Calculated properties

[r²SCAN with HSE06 band edges] Yb on InAs(001) (remark: this method failed a lab check: a barrier's change between two contacts on one III–V crystal; this method failed a lab check: a barrier's change between two nitrides or other such compounds on Si or Ge): electron barrier = -0.86 eV, hole barrier = 1.11 eV
[r²SCAN+rVV10] hexagonal TaSi₂ (0001)/hexagonal Ta₂GaC (0001) junction: work of separation = 5.20 J/m², shortest distance across = 2.53 Å, contact potential = -0.77 eV
[r²SCAN+rVV10] hexagonal SrCuAs (101̄0)/cubic GeTe (100) junction: work of separation = 0.91 J/m², shortest distance across = 2.60 Å, interface dipole = -0.29 eV
[r²SCAN+rVV10 with HSE06 band edges] cubic CdTe (110) grown on tetragonal Ba₂CaWO₆ (112): valence offset (film less substrate) = 2.52 eV, conduction offset (film less substrate) = -0.43 eV
[r2SCAN] GaP (110) contacted by V₂B₃: interface energy = 1.81 J/m²
[r2SCAN] Sn_Si substitutional impurity at the NiSi₂(110)∥Si(110) interface, 1.59×10¹⁴ atoms/cm² (remark: an idealized interface; this method failed its lab check): electron barrier = 0.28 eV, hole barrier = 0.50 eV
[r²SCAN+rVV10] cubic SrTiO₃ (100)/orthorhombic RuP₂ (101) junction: work of separation = 1.42 J/m², shortest distance across = 1.67 Å, interface dipole = -0.80 eV
[a dielectric-dependent hybrid + SOC] interface of β-AlInₓGa₁₋ₓO₃ (x = 0.25) with β-(AlₓGa₁₋ₓ)₂O₃ (x = 0.25) on a (2̄01) β-Al₀.₅Ga₁.₅O₃ substrate: electron barrier from the first layer into the second = -0.277 eV, calculated first layer's gap = 5.802 eV, calculated second layer's gap = 5.554 eV
[r²SCAN with HSE06 band edges] AlGaAs₂ (001) contacted by HfB₂ (remark: this method failed a lab check: a barrier's change between two contacts on one III–V crystal; this method failed a lab check: a barrier's change between two nitrides or other such compounds on Si or Ge): electron barrier = 0.59 eV, hole barrier = 1.15 eV
[r²SCAN+rVV10] Sr(111) on LaOBr(001) (matlockite structure): spacing = 2.93 Å
[r²SCAN+rVV10 with dielectric-dependent hybrid r²SCAN band edges] tetragonal CuInTe₂ (110) grown on cubic InAs (110): valence offset (film less substrate) = 0.29 eV
[r²SCAN+rVV10 with HSE06 band edges] cubic Ir₂P (110) contact on orthorhombic GdScO₃ (100) (remark: this method failed a lab check: a barrier's change between two metals on one substrate; 4f levels left out): electron barrier = 3.28 eV, hole barrier = 3.00 eV